compound	space group	functional	result
Ba$_{5}$Se$_{4}$Br	Immm, no. 71	r²SCAN+rVV10	L* value 38; a* (CIELAB colour) -2; b* coordinate in CIELAB colour space -10; colour coordinate C* (CIELAB) 11
Sr3Ta2O2N4	I4/mmm	r2SCAN meta-GGA	interband contribution to ε$_{2}$ at 3 eV 4.7; interband contribution to ε$_{2}$ at 5 eV 5.1
intermetallic Y$_{4}$Ga$_{2}$Sn$_{5}$	P2/m, no. 10	r2SCAN meta-GGA	Y 4d projected DOS at the Fermi level (states/eV per Y atom) 0.38; Ga 4s projected DOS at the Fermi level (states/eV per Ga atom) 0.014; Ga 4p projected DOS at the Fermi level (states/eV per Ga atom) 0.092; Sn 5s projected DOS at the Fermi level (states/eV per Sn atom) 0.030; Sn 5p projected DOS at the Fermi level (states/eV per Sn atom) 0.15
MnNi3	C2/m	r2SCAN meta-GGA	formation enthalpy -0.1 eV per atom